First-principles data

| crystal | space group | case | theory | remark | result |
|---|---|---|---|---|---|
| two-step (AB) thermal ALD of Mo on single-crystal Mo(111), A = MoOCl4, B = N2H4 | - | doses: 10 Pa for 2 s then 100 Pa for 10 s, with 5 s purges | a mean-field microkinetic model on RPBE//rev-vdW-DF2 (worse than guessing on published processes) | this model missed its lab check; saturation is unsure, as dense layers rebuild the surface; etching; that may be false, as this functional puts deposition too far uphill | net per-cycle Mo growth at 200 °C -2.0 atoms/nm²; net per-cycle Mo growth at 300 °C -57 atoms/nm²; net per-cycle Mo growth at 400 °C -4800 atoms/nm² |
| polar Pca2₁ phase of HfO2 with 3.12 cat.% Sr and compensating vacancies on 1.56% of O sites | - | single-domain (111) epitaxial film at +2% in-plane biaxial strain, single Hf31SrO63 SQS, 1 ∥ long axis, 3 ∥ polarization defined relative to the fluorite phase | r2SCAN+rVV10 | not checked against measurements | C44 86 GPa; C55 70 GPa; C66 109 GPa |
| Sb replacing one Ni atom in the topmost atomic layer of the Ni-terminated (100) surface of δ-Ni2Si | - | unit cell with b < a < c | r2SCAN+rVV10 on rescaled rev-vdW-DF2 geometries | the same calculation in rev-vdW-DF2 missed its lab check on pure metals; the clean slab may be magnetic | incorporation energy of Sb in place of Ni (Sb supplied by gaseous SbH3 minus 3/2 H2, removed atom added to the ferromagnetic Ni crystal) -1.93 eV |
| rutile (titania) | - | tin atom occupying a titanium lattice site, at the chemical-potential limit giving the lowest formation energy, Δμ(Sn) = 0 eV, Δμ(Ti) = -4.35 eV (elemental references) | r2SCAN with HSE06 band edges | not checked against measurements | ΔE_f(q = 0) with the Fermi energy at the VBM 0.32 eV; E_form (E_F at midgap) 0.32 eV |
| 2H-WSe2 (P63/mmc) doped on the W site to Ta/(Ta + W) = 12.5% (2.0×10²¹ cm⁻³) | - | periodically doped bulk layered solid, neutral dopants, cell held at the pristine r2SCAN+rVV10 size and shape, no spin-orbit interaction | HSE06 on r2SCAN+rVV10 geometries | not checked against measurements | valence band maximum minus Fermi energy for the pristine crystal with an equal number of holes in the rigid-band picture 0.462 eV; density of states at the Fermi energy for a rigid-band model of the pristine host with equal hole density 1.1e+22 per eV per cm³ |
| Ni2Al3 | P-3m1 | tungsten atom occupying an aluminum lattice site, aluminum site, Wyckoff 1a | RPBE | not checked against measurements | formation energy above that of the most favorable W site, at the Ni-rich extreme where the formation energy of a native defect falls to zero 1.12 eV; formation energy above that of the most favorable W site, at the Al-rich extreme where the formation energy of a native defect falls to zero 1.72 eV; E_f − E_f,min for W sites at mid-range chemical potentials 1.42 eV |
| clean Ga-adatom GaN(000-1)-(2×2) surface | - | reaction AlCl3(g) → AlCl2* + Cl* (dissociative adsorption; AlCl2 goes to the N rest atom and Cl to the Ga adatom) at an adatom and the nearest rest atom (bare Ga and bare N), surface cell area 1.05 nm² | transition-state theory on r2SCAN+rVV10 | this method missed its lab check on barriers | base-10 logarithm of the rate constant (s⁻¹) at 700 °C, with the adsorbed state as the initial state 10.0; base-10 logarithm of the rate constant (s⁻¹) at 900 °C, with the adsorbed state as the initial state 10.6; base-10 logarithm of the rate constant (s⁻¹) at 1100 °C, with the adsorbed state as the initial state 11.0 |
| nitrogen-doped ZrO2, monoclinic P21/c polymorph, 3.12% anion-site substitution, 1.56% of O sites vacant as compensation | - | clamping: polar-phase (001) plane at 0% biaxial strain, orientation: lowest in energy for this phase, cell: Zr32O61N2 | DFT (LDA) | not checked against measurements | shortest pseudocubic lattice parameter 5.020 angstrom; intermediate-length cell edge in the pseudocubic setting 5.208 angstrom; longest pseudocubic lattice parameter 5.252 angstrom |
| 180° domain wall on the (10-10) plane in wurtzite AlN | - | zigzag polarity-inversion boundary (IDB*), +4% strain along both axes perpendicular to the polar axis | LDA on r2SCAN+rVV10 geometries | not checked against measurements | domain wall energy 210.8 mJ/m²; E_a for one-step motion of the whole domain wall, per unit area 313.6 mJ/m² |
| rhodium metal | Fm-3m | tensile axis [111], superimposed isotropic tension held at 2 GPa, remaining stresses relaxed, with the hydrostatically expanded crystal as the stress and strain reference | DFT (r2SCAN) | run without spin, though a magnetic state lies lower at the highest stress; past the first instability in r2SCAN | d(Rh–Rh) (most elongated Rh–Rh bond, tensile strain ε = 10%) 2.863 angstrom; d(Rh–Rh) (most elongated Rh–Rh bond, tensile strain ε = 12.5%) 2.907 angstrom; d(Rh–Rh) (most elongated Rh–Rh bond, tensile strain ε = 15%) 2.951 angstrom; d(Rh–Rh) (most elongated Rh–Rh bond, tensile strain ε = 17.5%) 2.996 angstrom; d(Rh–Rh) (most elongated Rh–Rh bond, tensile strain ε = 20%) 3.042 angstrom; d(Rh–Rh) (most elongated Rh–Rh bond, tensile strain ε = 22.5%) 3.088 angstrom |
| Ru + Ru system (two neutral atoms in free space) | - | state: lowest found, energy reference: free atoms | scalar-relativistic ωB97M-V | not checked against measurements | energy relative to the separated atoms at R = 0.3 Å 11342.0 eV; energy relative to the separated atoms at R = 0.35 Å 7794.9 eV; energy relative to the separated atoms at R = 0.4 Å 5390.5 eV; energy relative to the separated atoms at R = 0.45 Å 3806.1 eV; energy relative to the separated atoms at R = 0.5 Å 2780.2 eV; energy relative to the separated atoms at R = 0.6 Å 1583.0 eV |
| sapphire (aluminum oxide) | - | arsenic atom occupying an aluminum lattice site, charge -1, spin 1/2, about C3 symmetry, nucleus: As with 3 O at 1.98 Å, part of the defect and with the most spin | PBEsol on HSE06 geometries | - | arsenic-75 quadrupolar coupling constant C_Q -348 MHz; Voronoi spin population of the atom 0.606 electrons |
| diamond cubic Si | Fd-3m | Ge on Si's site next to interstitial Si, charge +1, spin 1/2, about Cs symmetry, nucleus: Si with 4 Si at 2.35 to 2.46 Å and 1 Ge at 2.43 Å, 2.42 Å from the atom with the most spin | DD-PBE0 on HSE06 geometries | this charge is never the stable one | Voronoi spin population of the atom 0.037 electrons |
| gaseous YO | - | name: yttrium monoxide | binary-encounter-Bethe (BEB) theory on Hartree-Fock orbitals with an ωB97M-V threshold | not checked against measurements; Hartree-Fock's electronic state may differ from DFT's | k_iz (Maxwellian, T_e = 2 eV) 2e-15 m³/s; k_iz (Maxwellian, T_e = 3 eV) 7.8e-15 m³/s; k_iz (Maxwellian, T_e = 5 eV) 2.6e-14 m³/s; k_iz (Maxwellian, T_e = 10 eV) 8.1e-14 m³/s |
| Ge(111)–GeO2 interface | - | Ge atom (bonded to 1 H at 1.51 Å and 3 O at 1.75 to 1.77 Å; 5.9 Å into the amorphous GeO2 from the interface) in a stack | r2SCAN ΔSCF on HSE06 geometries | atoms' shifts narrowly missed their lab check; one small model of the interface; includes this model's interface dipole | germanium 2p binding energy minus its average over the interior of the Ge layer 2.05 eV |
| isolated Pb atom on substrate-free 1H-TaS2 single layer with a through-thickness S divacancy, one S atom missing from each face at the same lateral site | - | - | r2SCAN+rVV10 on rev-vdW-DF2 geometries | this method missed its lab check; noisy, as this method makes the sheet falsely magnetic | E_TS − E_free atom for penetration through the sheet -1.15 eV; relative energy of the pass-through transition state (zero: adatom on pristine sheet) 2.25 eV |
| activated complex in the gas-phase reaction between MoOF4 and Si(OCH3)(OSiH3)3 yielding MoO(CH3O)F3 and SiF(OSiH3)3 | - | singlet path; second reactant: a molecular model of a methoxy group; surface modeled: silica | ωB97X-D3(BJ) | - | breaking Mo–F bond length 2.14 angstrom; Mayer bond order for the Mo-F bond being cleaved 0.29; breaking Si–O bond length 1.87 angstrom; Mayer bond order for the Si-O bond being cleaved 0.58; forming Mo–O bond length 2.00 angstrom; Mayer bond order between the bond-forming Mo and O atoms 0.58 |
| a-In–Ga–Zn–O with cation ratio In:Ga:Zn = 1:1:4 | - | O atom (bonded to 4 Zn; 3.06 Å from the defect) at an O vacancy holding two H (charge +2; as one H on metal and a hydroxyl; the missing O was bonded to 1 Ga and 2 Zn; nearest metals Ga at 1.8 Å, Zn at 1.9 Å, Zn at 2.9 Å, Ga at 3.3 Å and Zn at 3.4 Å) | HSE06 on r2SCAN geometries | such values missed their lab check; a learned potential made the glass | ¹⁷O QCC (C_Q) -2.64 MHz |
| aqueous cleavage of the Si-O bond of SiF2-O in the ring SiF2O(SiH2O) (a cluster model of strained SiO2) by water | - | model with 3 extra explicit waters, reacting associatively in pure water | ωB97M-V/SMD//B3LYP-D4 | this method missed its lab check; the change with temperature is unreliable; rough, as its top isn't a saddle | Gibbs energy of activation at 80 °C taken as the largest increase from the reactants or any preceding minimum 32.9 kJ/mol; per-bond log10 TST rate (rate in s⁻¹) in water alone at T = 80 °C 8.0; Gibbs energy of activation at 160 °C taken as the largest increase from the reactants or any preceding minimum 43.4 kJ/mol; per-bond log10 TST rate (rate in s⁻¹) in water alone at T = 160 °C 7.7 |
| wurtzite Al0.67Sc0.33N with 16.7% Y on the cation sublattice | - | (0001) film, equibiaxial strain 0%, one SQS realization, cell contents Al24Sc16Y8N48 | DFT (LDA) | the same calculation in HSE06 missed its lab check | computed band-gap energy (counting any defect levels) 2.53 eV |
| amorphous In-Zn oxide (In:Zn = 1:3) | - | Zn atom (neighbours O at 1.92, 1.94 and 1.94 Å; H at 1.64 Å; nearest metal Zn at 2.68 Å; 1.64 Å from the defect) at an O vacancy holding one H (charge -1; as H on metal; the missing O was bonded to 1 In and 3 Zn; nearest metals Zn at 1.5 Å, Zn at 1.8 Å, In at 2.0 Å, Zn at 2.5 Å and Zn at 3.1 Å) | LAK on r2SCAN geometries | such values missed their lab check; a learned potential made the glass; it may ionize in a larger cell; metals trap two of the electrons, and in HSE06 such forms are almost never as stable as charge +1; the sign means little, as η is near 1 | C_Q (e²qQ/h) of ⁶⁷Zn -14.4 MHz; electric field gradient asymmetry parameter 0.96 |
| aqueous conversion of [Sb(C2O4)(OH)(H2O)] (distorted seesaw, singlet, ligand bound by 2 carboxyl O) to [Sb(C2O4)(OH)(H2O)2] (square pyramidal, singlet, ligand bound by 2 carboxyl O) | - | balanced by liquid water; ligand, in any protonation state: oxalate | r2SCAN-D4/SMD//B3LYP-D4 with no outer waters | not checked against measurements | standard free energy change ΔG° at 25 °C 3.9 kJ/mol |
| gaseous SiMe2(nPr) | - | name: dimethyl(propyl)silicon | ωB97X-D3(BJ) | - | Hirshfeld charge on Si 0.26 e; Hirshfeld charge on each CH3 ligand -0.09 e; Hirshfeld charge on the propyl ligand -0.08 e; Hirshfeld N_α − N_β for the Si atom 0.73; Hirshfeld fragment spin population per methyl ligand 0.08; Hirshfeld spin population on the propyl ligand 0.10 |
| substitutional P on one Si site 3.2 Å below the Si-terminated Mo3Si(110) surface | - | - | r2SCAN+rVV10 on rescaled rev-vdW-DF2 geometries | the same calculation in rev-vdW-DF2 missed its lab check on pure metals | substitution energy of P for Si (P referenced to gas-phase PH3 minus 3/2 H2, Si to solid Si) 0.43 eV |